Computed values

## chalcostibite CuSbS2 (Pnma), +2.4% uniaxial strain along [100]
PET-OMat-S (machine-learned potential) results
lowest optical-branch frequency at the BZ center (negative for an imaginary mode): 39.75 cm⁻¹

## monoclinic TaNb2 (No. 12), uniaxial [100] strain of +1%
PBEsol results
remark: doubtful: it relaxed to a cell whose proportions differ from the given one's by over 8%
lowest optical-branch frequency at the BZ center (negative for an imaginary mode): 151.9 cm⁻¹

## tetragonal AgCsC2 (No. 123)
LDA results
lowest optical-branch frequency at the BZ center (negative for an imaginary mode): 23.70 cm⁻¹

## orthorhombic CuIrHf (No. 63), under biaxial strain of +1.6% in the (010) plane, other dimensions fixed
PET-OMat-S (machine-learned potential) results
lowest optical-branch frequency at the BZ center (negative for an imaginary mode): 77.90 cm⁻¹

## cubic SiF4 (No. 217)
HSE06+D3 results
lowest optical-branch frequency at the BZ center (negative for an imaginary mode): 108.1 cm⁻¹

## monoclinic Pb2SeS (No. 12)
r2SCAN results
lowest optical-branch frequency at the BZ center (negative for an imaginary mode): 19.30 cm⁻¹

## tetragonal GaAgS2, uniaxial [001] strain of -1.5%
r2SCAN results
lowest optical-branch frequency at the BZ center (negative for an imaginary mode): 33.41 cm⁻¹
average high-frequency dielectric constant: 6.231
zero-frequency electronic refractive index (directional average): 2.496
measured: unstrained GaAgS2 (chalcopyrite, I-42d): electronic permittivity = 5.7, refractive index = 2.4

## tetragonal TaZrSi (No. 139)
r2SCAN results
lowest optical-branch frequency at the BZ center (negative for an imaginary mode): 136.8 cm⁻¹

## trigonal IrAgK2Cl6 (No. 164), uniaxial [1-100] strain of +0.5%
Hartree-Fock results
lowest optical-branch frequency at the BZ center (negative for an imaginary mode): -47.40 cm⁻¹

## tetragonal PtTe3 (No. 123)
PBEsol results
lowest optical-branch frequency at the BZ center (negative for an imaginary mode): 46.01 cm⁻¹

## monoclinic SnMg3CaN4 (No. 8)
PBEsol results
lowest optical-branch frequency at the BZ center (negative for an imaginary mode): 59.36 cm⁻¹

## monoclinic In2ScGaN4 (No. 8), under biaxial strain of +1% in the (100) plane
r2SCAN results
lowest optical-branch frequency at the BZ center (negative for an imaginary mode): 71.91 cm⁻¹